Computed values

According to DFT (r2SCAN), Mo2C (Pbcn) (ζ-Fe2N-type structure, axes a < c < b, in tension along [100], other stresses relaxed) has a Mo-C bond length (most elongated bond of this type) under a tensile strain of 12.5% of 2.150 Å, a Mo-C bond length (most elongated bond of this type) under a tensile strain of 13.8% of 2.156 Å, a Mo-C bond length (most elongated bond of this type) under a tensile strain of 15% of 2.163 Å, a Mo-C bond length (most elongated bond of this type) under a tensile strain of 15.3% of 2.166 Å, a Mo-C bond length (most elongated bond of this type) under a tensile strain of 15.6% of 2.168 Å and a Mo-C bond length (most elongated bond of this type) under a tensile strain of 16.2% of 2.171 Å.
At the DFT (r2SCAN) level, a single Rh interstitial in amorphous SiOₓ, x = 1.5 (charge +1, mean over cells' lowest sites) (remark: the glass is a bond-switching model) shows a net spin magnetization of 0.0 μ_B.
At the transition-state theory on r2SCAN+rVV10 level, the reaction Si-O + HBr → Si-Br + H-O of one molecule with one Si-O bond in SiO2 glass of ordinary density modelled by the bond-switching method (at one 1.62 Å bond picked for a low transition state, with the attacked Si bonded to 4 O, and the leaving O to 2 Si at an angle of 122° to the bond) (remark: not checked against measurements; the glass is a bond-switching model; rough, as the saddle's unstable mode wasn't resolved; the attacked bond doesn't fully break; no tunnelling or back reaction) shows a base-10 logarithm of the ZPE-inclusive rate prefactor in s⁻¹ at 25 °C of 12.4, a log₁₀ k (k in s⁻¹, from the reactant complex, 400 °C) of 8.9, a log10 of the number of reactions per bond per second at 400 °C when equilibrated with the gas at 1 bar of 0.1, a base-10 logarithm of the ZPE-inclusive rate prefactor in s⁻¹ at 400 °C of 12.2, a log₁₀ k (k in s⁻¹, from the reactant complex, 900 °C) of 10.2 and a log10 of the number of reactions per bond per second at 900 °C when equilibrated with the gas at 1 bar of 2.2.
According to PBEsol ΔSCF on r2SCAN+rVV10 geometries, a C atom (bonded to 2 F and C; C-F 1.30 Å, C-C 1.33 Å) of intact adsorbed hexafluorobutadiene on amorphous Al2O3 with 7.2 F atoms/nm² (coverage 0.90 per nm²) (remark: not checked against measurements; one small patch, and a learned potential made the glass; the surface is metastable, as it has a lower form) has a C 1s CLS vs. the C site with 2 F and one C as bonded neighbors in gas-phase C4F6 of 0.68 eV.
At the optB88-vdW//rev-vdW-DF2 level, the surface reaction Al(C2H5)3(a) → Al(C2H5)2(a) + C2H5(a) on Al-terminated Al3Ta(110) with I preadsorbed at 5.0 atoms nm⁻² (1.4 nm² cell) (remark: the same calculation in rev-vdW-DF2 missed its lab check on clean surfaces' barriers; an adsorbed state may be short-lived; the saddle has no imaginary mode on a rigid slab) shows an activation energy from the adsorbed reactant of 0.08 eV.
At the harmonic transition-state theory on optB88-vdW//rev-vdW-DF2 level, the reaction Ti(cyclo[CCHCHCHCH])(N(CH3)2)3* → Ti(N(CH3)2)3* + cyclo[CCHCHCHCH]* on Si/Ti-terminated C54-TiSi2(131) (axes a < b < c) (remark: the same calculation in rev-vdW-DF2 missed its lab check on barriers; an adsorbate's ring lies on the surface, and has nearly left its metal; the barrier may be too low, as DFT didn't follow the whole path) shows a decadic logarithm of the forward rate coefficient in s⁻¹ at 200 °C of 8.1, a decadic logarithm of the forward rate coefficient in s⁻¹ at 300 °C of 9.1 and a decadic logarithm of the forward rate coefficient in s⁻¹ at 400 °C of 9.8.
At the ωB97X-D3(BJ) level, the gas-phase protolysis Pt(CH3)(cod)(OH) + H2O → Pt(cod)(OH)2 + CH4 (cod: 1,5-cyclooctadiene) shows a Pt-O bond length in the first product (bond formed by the reaction) of 1.97 Å, a Mayer bond order between the newly bonded Pt and O atoms in the first product of 0.82, a partial atomic charge (Hirshfeld) on Pt in product 1 of 0.50 e, a H-C bond length in the second product (bond formed by the reaction) of 1.10 Å and a Mayer bond order (MBO) of the newly formed H–C bond in the second product of 1.00.
According to DD-r2SCAN, Ag on In's site in bixbyite In2O3 (Ia-3) (on the In site with 6 O neighbours at a mean 2.19 Å, net spin 1 μB at charge +1 and 0 μB at charge 0, in a metastable form at charge +1) (remark: the host also self-traps holes; such values missed their lab check) has an Eem for hole capture at q = 0 (vertical, if radiative) of 0.41 eV and a vertical hole photoionization energy of the defect in charge state +1 of 1.92 eV.
At the ωB97X-D3(BJ) level, the gas-phase ligand-exchange TS for ReCl5 + SiH2Cl2 → ReHCl4 + SiHCl3 (triplet path) shows an imaginary frequency ν‡ (absolute value) of 95 cm-1, a bond length d_Re–Si of the additional bond between the two reacting species of 3.00 Å, a MBO(Re–Si) for the additional bond between reactants 1 and 2 of 0.21, a bond length d_Cl–Si of the additional bond between the two reacting species of 2.98 Å, a MBO(Cl–Si) for the additional bond between reactants 1 and 2 of 0.15 and a sum of Hirshfeld charges on the atoms of the first reactant of -0.03 e.
According to HISS + transition-state theory with a kT/h prefactor, V_O defect in the interface region of a-La2O3 on a-SiO2 (1.2 Å into the amorphous SiO2 from interface 1, total charge 0, reaction: Si-Si + HF → Si-F + H-Si) (remark: one path at one site in one model; may include a change elsewhere in the stack; the products have a lower arrangement; not checked against measurements) has a log10(k_reverse [s⁻¹]) at 125 °C, incl. ZPE of -25.0 and a log10(k_reverse [s⁻¹]) at 400 °C, incl. ZPE of -9.3.
According to harmonic transition-state theory on optB88-vdW//rev-vdW-DF2, the reaction Si2H6* → 2 SiH3* on Si-terminated tetragonal MoSi2(112) precovered with 6.5 Br per nm² (1.24 nm² cell) (remark: the same calculation in rev-vdW-DF2 missed its lab check on clean surfaces' barriers; the surface itself rearranges; the layer has a lower arrangement that the search missed; DFT didn't follow the whole path) has a decadic logarithm of the forward rate coefficient in s⁻¹ at 200 °C of -8.9, a decadic logarithm of the forward rate coefficient in s⁻¹ at 300 °C of -5.5 and a decadic logarithm of the forward rate coefficient in s⁻¹ at 400 °C of -3.1.
According to DFT (r2SCAN), an In atom (bonded to 6 O; 3.00 Å from the defect) at interstitial H (charge +1; as a hydroxyl; nearest metals Zn at 2.3 Å, Zn at 2.5 Å, In at 2.8 Å, In at 2.8 Å and In at 3.0 Å) in a-InZnO (In:Zn = 1:3) (remark: such values missed their lab check, which had only other elements; a learned potential made the glass; includes a lasting rearrangement of the glass) has a ¹¹⁵In nuclear quadrupole coupling constant (C_Q) of 272 MHz and an electric-field-gradient (EFG) asymmetry η of 0.56.
According to LAK with a full core hole on r2SCAN geometries, an O atom (neighbours Zn at 2.02 Å (which has 4 O), Zn at 2.02 Å (4 O), In at 2.08 Å (5 O), In at 2.10 Å (5 O); 2.67 Å from the defect) at an O vacancy (charge +2; the missing O was bonded to 4 In; nearest metals In at 2.0 Å, In at 2.3 Å, In at 2.4 Å, In at 2.4 Å and Ga at 3.3 Å) in amorphous In-Ga-Zn oxide (In:Ga:Zn = 3:1:2) (1 eV broadening, energy scale calibrated to ZnO's measured peak) (remark: such values missed their lab check; a learned potential made the glass; includes a lasting rearrangement of the glass) has a photon energy of the 5th of 5 absorption maxima at the oxygen K edge of 542.2 eV.
At the RPBE at r2SCAN's lattice level, a pair made of an As dopant on a Si site and a P dopant on a Si site (AsSi–PSi) in 4H-SiC (P6_3mc, No. 186) (4H polytype, charge 0, Cs symmetry) (remark: the structure may be metastable in r2SCAN) shows a minimum P-C bond distance at the defect site of 1.792 Å.
At the harmonic transition-state theory on r2SCAN+rVV10//rev-vdW-DF2 level, Ir(CH2CHCH2)3* → Ir(CH2CHCH2)2(CH2CCH2)* + H* on Ir(111) precovered with 1.9 CH2CHCH2/nm² (1.61 nm² cell) (remark: the same calculation in rev-vdW-DF2 missed its lab check on clean surfaces' barriers; any barrier to entering the layer is left out; may be too fast, as any rise to the separated fragments isn't counted) shows a log₁₀ of the reaction probability per gas-surface collision at 300 °C, without blocking by the layer of 0.0.
According to HSE06 ΔSCF on r2SCAN+rVV10 geometries, a C atom (bonded to 3 H and N; one of 8 alike) of intact adsorbed Hf(NMe2)4 on fluorinated (001)-oriented m-HfO2 slab with 7.6 bridge-bonded F atoms per nm² (coverage 0.95 per nm²) (remark: not checked against measurements; one of several forms of this termination; the surface is metastable, as it has a lower form) has a core-level shift of C 1s, referenced to C bonded to 3 H and N in isolated Hf(NMe2)4, mean of 8 such atoms of -0.08 eV.
According to RPBE//rev-vdW-DF2, AlClI2(ads) on Ni2Al3(10-11) with Al termination (remark: the same calculation in rev-vdW-DF2 missed its lab check) has an adsorbate binding energy (negative = attractive) of -1.96 eV and an energy of formation from Al(s), HCl(g), HI(g) and H2(g) of -4.70 eV.
According to DFT (r2SCAN), an In atom (bonded to 7 O at 2.07 to 2.55 Å) in amorphous oxide with a metal composition of In:Ga:Zn = 4:1:1 (defect-free, quenched sample 7) (remark: such values missed their lab check, which had only other elements; a learned potential made the glass) has a ¹¹⁵In nuclear quadrupole coupling constant (C_Q) of -225 MHz and an electric-field-gradient (EFG) asymmetry η of 0.37.
According to DFT (PBEsol), the band of the W-O stretch of O bonded to Hf and three W (the 3rd highest in wavenumber of 3 such; one mode per cell) at the reacting site after the step HfCl4 → HfCl3* + Cl* on W(110)-(2×1)-O with O in threefold hollows at half-monolayer coverage (1.1 nm² cell) (remark: such values missed their lab check in r2SCAN+rVV10; the product may have lower forms) has a harmonic frequency ω of 317 cm-1.
According to r2SCAN-D4//ωB97X-D3(BJ), the gas-phase dissociative ionization e⁻ + Sc(NEtMe)2(OH) → Sc(NEtMe)(OH) + NEtMe⁺ (rearranged) + 2 e⁻ (remark: not checked against measurements) has a thermodynamic threshold (T = 0 K) of 8.83 eV.
At the r2SCAN with half a core hole level, an O atom (neighbours Ga at 1.80 Å (which has 4 O), Ga at 1.91 Å (6 O), Ga at 1.94 Å (6 O)) in a-InGaO (In:Ga = 1:5) (defect-free, quenched sample 2, 1 eV broadening, energy scale calibrated to ZnO's measured peak) (remark: not checked against measurements; a learned potential made the glass) shows an absolute height of the 1st of 2 peaks in the oxygen K-edge absorption spectrum of 0.88 Mb and an O K-edge XANES peak height (absolute cross section, 2nd of 2 peaks) of 1.54 Mb.
According to LAK on r2SCAN geometries, an O atom (bonded to 2 In and 2 Ga; 3.61 Å from the defect) at an O vacancy with one H 3.5 Å away (charge -1; as H on metal; the missing O was bonded to 3 In and 1 Ga; the metals nearest to the vacant site are In at 1.6 Å, In at 1.8 Å, In at 2.2 Å, Zn at 3.5 Å and Ga at 3.6 Å) in amorphous InGaZnO4 (a-InGaZnO4) (remark: such values missed their lab check; a learned potential made the glass; metals trap two of the electrons, and in HSE06 such forms are almost never as stable as charge +1; the sign means little, as η is near 1) has a NQCC C_Q for ¹⁷O of -1.23 MHz.
According to hybrid DFT (HSE06), a pair made of a C dopant on a Si site and a Ge dopant on a Si site (CSi–GeSi) in β-Si3N4 (charge +1, spin 1/2, about C1 symmetry, nucleus: N with 2 Si at 1.72 to 1.73 Å, with the most spin) has a nitrogen-14 hyperfine interaction tensor eigenvalue closest to zero of -12.2 MHz, a ¹⁴N principal hyperfine coupling constant (middle by magnitude) of -13.0 MHz, a ¹⁴N hyperfine A-tensor eigenvalue with the largest absolute value of 99.1 MHz and a core-polarization contribution to the ¹⁴N isotropic hyperfine coupling constant of -36.9 MHz.
According to HSE06 on r2SCAN geometries, an O atom (bonded to 1 In and 2 Ga; 3.41 Å from the defect) at an O vacancy with one H 3.1 Å away (charge -1; as H on metal; the missing O was bonded to 2 Ga and 1 Zn; the metals nearest to the vacant site are In at 1.8 Å, Zn at 2.1 Å, Ga at 2.7 Å, In at 3.0 Å and Ga at 3.1 Å) in amorphous oxide with a metal composition of In:Ga:Zn = 1:1:2 (remark: such values missed their lab check; a learned potential made the glass; it may ionize in a larger cell; metals trap two of the electrons, and in HSE06 such forms are almost never as stable as charge +1) has a NQCC C_Q for ¹⁷O of -3.52 MHz.
At the LAK on r2SCAN geometries level, an O atom (bonded to 2 Ga and 1 Zn; 3.24 Å from the defect) at interstitial H (charge -1; as H on metal; nearest metals Zn at 1.7 Å, Zn at 1.7 Å, Ga at 2.6 Å, Ga at 3.0 Å and Zn at 3.6 Å) in amorphous oxide with a metal composition of In:Ga:Zn = 1:3:2 (remark: such values missed their lab check; a learned potential made the glass; usually not the lowest form at this charge) shows a NQCC C_Q for ¹⁷O of 5.81 MHz.
According to rev-vdW-DF2, Ni_Ta in TaSi2(10-12) (Si-terminated, site depth 0.8 Å) has a shortest d(Ni–Ta) of 2.91 Å.
According to hybrid DFT (HSE06), Y,H-codoped polar orthorhombic ZrO2 (Pca2₁) with Y on 3.12% of cation sites and H on 1.56% of anion sites (stress-free, one quasi-random Zr31YO63H cell, single domain, axis 1 the long one and 3 along the polarization as counted from fluorite) (remark: not checked against measurements) has a C44 of 88 GPa, a C55 of 80 GPa and a C66 of 118 GPa.
At the DFT-LDA level, zinc blende ZnS (stress-free) (remark: not checked against measurements) shows a relative energy with respect to the wurtzite phase of -6.9 meV per formula unit.
At the G0W0@ωB97X-D3(BJ)//ωB97X-D3(BJ) level, gaseous TiCl3(OtBu) (name: (tert-butoxo)trichlorotitanium) (remark: not checked against measurements) shows a binding energy of occupied level 19, counted from the highest, with levels of like energy grouped of 31.1 eV.
According to r2SCAN with HSE06 band edges, K in an interstitial position (K_i) in ordered Ga0.875Al0.125As (F-43m, No. 216) (an ordered alloy, with the pure elements as reservoirs) (remark: a lower state may be missing; not checked against measurements) has an E_form (EF at midgap) of 2.42 eV and a lowest-formation-energy charge state at midgap of 1 e.
According to HSE06 on r2SCAN geometries, an O atom (bonded to 2 In and 1 Ga; 3.37 Å from the defect) at an O vacancy holding one H (charge -1; as H on metal; the missing O was bonded to 2 In and 1 Ga; nearest metals Ga at 1.5 Å, In at 1.8 Å, In at 2.3 Å, Ga at 3.0 Å and Ga at 3.3 Å) in a-InGaO (In:Ga = 1:1) (remark: such values missed their lab check; a learned potential made the glass; it may ionize in a larger cell; metals trap two of the electrons, and in HSE06 such forms are almost never as stable as charge +1; the sign means little, as η is near 1) has a NQCC C_Q for ¹⁷O of -3.21 MHz.
According to HSE06-D3(BJ)//r2SCAN+rVV10, the ligand transfer F* + HBr → Br* + HF, which hands Br to a top Li atom (originally bonded to 5 F) on LiF (100) surface (1.18 nm² cell) (remark: not checked against measurements) has an adsorption energy of the reactant in the initial state, negative when bound of -0.39 eV, an energy of the separated products relative to the separated reactants of 0.06 eV, a ΔE from separated reactants to adsorbed products, prior to desorption of -0.30 eV and a desorption energy of the product molecule of 0.37 eV.